DFT results

β-Ga2O3 (C2/m), Ca on Ga's site next to Si on Ga's site, charge +1, spin 1/2, on the Ga site with 4 O at a mean 1.84 Å and the Ga site with 6 O at a mean 2.00 Å, about C1 symmetry, nucleus: Ca with 6 O at 2.18 to 2.32 Å, part of the defect, 2.32 Å from the atom with the most spin | r²SCAN on HSE06 geometries | calcium-43 NQCC: -2.94 MHz | Voronoi spin population of the atom: -0.003 electrons